First-principles data

DD-RSH-CAM gives the $\mathrm{C_{Al}}$ defect in luzonite-type Ga$_{3}$AlAs$_{4}$ (ordered alloy) (remark: this method missed its lab check) a highest stable charge q of 1 e and a lower limit of the stable charge states of -1 e.

CCSD(T) with measured sublimation enthalpies gives the overall reaction WCl$_{5}$(g) + (5/2) SiH$_{4}$(g) = W(s) + (5/2) SiCl$_{2}$(g) + 5 H$_{2}$(g) a change in enthalpy on reaction, ΔH, at 298 K of -0.19 eV.

HSE06 gives Ca on Y's site next to F on O's site in cubic Y2O3 (space group Ia-3) (charge -1, spin 1/2, on the Y site with 6 O at a mean 2.28 Å, about C1 symmetry, nucleus: O with 4 Y at 2.21 to 2.30 Å, 4.55 Å from the atom with the most spin) (remark: the sign means little, as η is near 1) a ¹⁷O nuclear quadrupole coupling e²Qq/h of -1.07 MHz and a η$_{EFG}$ of 0.97.

r2SCAN+rVV10 predicts that the etch step (*NH)2(*O)SiF + HF(g) + NH3(g) → (*NH)2SiF2 + *OH + NH3(g) (HF breaking the Si-O back bond, with NH3 as the proton's relay; NH in place of two of the site's O neighbours) on α-cristobalite SiO$_{2}$(101) surface with 4.9 single silanols/nm² (1.63 nm² surface cell) (remark: this method missed its lab check on barriers; a higher saddle may lie on the way; a proton is already shared or passed in the adsorbed state; the products lie above the transition state; the saddle covers only a later part of the step) has an E$_{act}$ (adsorbed reactants → TS) of 1.30 eV.

r2SCAN-D4//ωB97X-D3(BJ) predicts that the gas-phase abstraction MoH2(EtCp)2 + H → MoH2(cyclo[C(CH2CH2)CHCHCHCH])(EtCp) + H2 (remark: the same calculation in ωB97M-V missed its lab check on transition metals' reaction enthalpies) has a ΔH$_{r}$(T = 298 K) of -24.8 kJ mol⁻¹.

HSE06 predicts that the $\mathrm{Be_{i}}$–$\mathrm{B_{Ga}}$ complex in hexagonal GaN (charge +1, spin 1/2, about Cs symmetry, nucleus: Ga with 4 N at 1.93 to 1.95 Å, 4.81 Å from the atom with the most spin, mean of 2 alike) (remark: this charge is never the stable one; the isotropic part lacks core polarization) has an isotropic hf interaction constant a of ⁶⁹Ga of 46.7 MHz and a ⁶⁹Ga anisotropic hyperfine parameter b (A∥ = a + 2b) of 2.18 MHz.

ωB97X-D3(BJ) gives the reactant complex of the gas-phase abstraction Ru(CH2CHCH2)2(cod) + H → Ru(cyclo[CH2CH2CHCHCH2CHCHCH])(CH2CHCH2)2 + H2 (doublet; cod: 1,5-cyclooctadiene) an entropy change from the isolated reactants at 298 K and 1 bar of -68.6 J/(mol K), a Ru–H bond length (additional bond between the reactants) of 1.59 Å, a MBO of the extra Ru–H bond between the two reactants of 0.68, a C–H bond length (additional bond between the reactants) of 2.03 Å, a Hirshfeld fragment charge (first reactant) of 0.03 e and a net spin population on the first reactant fragment of 1.00.

transition-state theory on HSE06-D3(BJ)//r2SCAN+rVV10 gives the reaction B(C2H5)3(g) + H* → B(C2H5)2* + C2H6(g) (exchange with a surface group; the molecule's C atom bonds to the surface group's H atom, and the rest of the molecule stays on the surface) at a surface In atom on H-precovered InN(0001) (three-quarters of the surface atoms H-terminated, A = 1.30 nm² per cell) (remark: not checked against measurements) a log₁₀ of the first-order rate constant for reaction from the adsorbed state, in s⁻¹, at 400 °C of 5.8, a log₁₀ of the first-order rate constant for reaction from the adsorbed state, in s⁻¹, at 550 °C of 7.1 and a log₁₀ of the first-order rate constant for reaction from the adsorbed state, in s⁻¹, at 700 °C of 8.0.